Sr3Ag2Br8 (space group C2/m)
functional: r2SCAN+rVV10 shifted to the HSE06 gap
refractive index at long wavelengths: 1.81
electronic permittivity: 3.28
refractive index at 589 nm: 1.85
birefringence at long wavelengths: 0.038
birefringence at 589 nm: 0.041
Abbe number: 29

orthorhombic Ba2OSe (space group No. 36)
functional: r2SCAN+rVV10 shifted to the HSE06 gap
refractive index at long wavelengths: 2.05
electronic permittivity: 4.20
refractive index at 589 nm: 2.15
birefringence at long wavelengths: 0.043
birefringence at 589 nm: 0.070
Abbe number: 13

monoclinic BaCa(BO3)F (BCBF) (space group No. 8)
functional: r2SCAN shifted to the HSE06 gap
refractive index at long wavelengths: 1.66
electronic permittivity: 2.75
refractive index at 589 nm: 1.67
birefringence at long wavelengths: 0.026
birefringence at 589 nm: 0.027
Abbe number: 63

monoclinic BaLaBi2S6 (barium lanthanum bismuth sulfide) (space group No. 14)
functional: r2SCAN shifted to the HSE06 gap + spin-orbit coupling
refractive index at long wavelengths: 3.08
electronic permittivity: 9.47
refractive index at 589 nm: 3.66
birefringence at long wavelengths: 0.333
birefringence at 589 nm: 0.669
onset of direct absorption at 1 per μm: 1.56 eV

trigonal AgPtIO6 (space group No. 163)
functional: r2SCAN shifted to the HSE06 gap
refractive index at long wavelengths: 2.42
electronic permittivity: 5.87
refractive index at 589 nm: 2.67
birefringence at long wavelengths: 0.201
birefringence at 589 nm: 0.196
onset of direct absorption at 1 per μm: 2.65 eV

orthorhombic CsSnMoF6 (cesium tin molybdenum fluoride) (space group No. 74)
functional: r2SCAN+U shifted to the HSE06 gap
refractive index at long wavelengths: 1.68
electronic permittivity: 2.83
refractive index at 589 nm: 1.72
birefringence at long wavelengths: 0.036
birefringence at 589 nm: 0.046
Abbe number: 22

monoclinic LiTiCl4 (lithium titanium chloride) (space group No. 10)
functional: r2SCAN+U+rVV10 shifted to the HSE06 gap
refractive index at long wavelengths: 1.87
electronic permittivity: 3.49
refractive index at 589 nm: 1.92
birefringence at long wavelengths: 0.137
birefringence at 589 nm: 0.162
Abbe number: 24
experimental value: LiTiCl4 (phase not stated): refractive index 1.945 (single crystal, greatest principal value)

monoclinic CaThBr6 (calcium thorium bromide) (space group No. 12)
functional: r2SCAN+rVV10 shifted to the HSE06 gap
refractive index at long wavelengths: 1.86
electronic permittivity: 3.46
refractive index at 589 nm: 1.91
birefringence at long wavelengths: 0.038
birefringence at 589 nm: 0.042
Abbe number: 27

monoclinic La4CuO7 (lanthanum copper oxide) (space group No. 12)
functional: r2SCAN shifted to the HSE06 gap
refractive index at long wavelengths: 2.12
electronic permittivity: 4.51
refractive index at 589 nm: 2.23
birefringence at long wavelengths: 0.378
birefringence at 589 nm: 0.562
onset of direct absorption at 1 per μm: 3.35 eV

rhombohedral Pb3MgBr8 (lead magnesium bromide) (space group No. 166)
functional: r2SCAN+rVV10 shifted to the HSE06 gap
refractive index at long wavelengths: 2.11
electronic permittivity: 4.46
refractive index at 589 nm: 2.20
birefringence at long wavelengths: 0.091
birefringence at 589 nm: 0.104
Abbe number: 17

AgCd2AlO4 (space group I-42m)
functional: r2SCAN shifted to the HSE06 gap
refractive index at long wavelengths: 2.01
electronic permittivity: 4.05
refractive index at 589 nm: 2.18
birefringence at long wavelengths: 0.018
birefringence at 589 nm: 0.191
onset of direct absorption at 1 per μm: 1.81 eV

C16H12K2O6 (space group P21/c)
functional: r2SCAN+rVV10 shifted to the HSE06 gap
refractive index at long wavelengths: 1.73
electronic permittivity: 2.98
refractive index at 589 nm: 1.77
birefringence at long wavelengths: 0.270
birefringence at 589 nm: 0.309
Abbe number: 22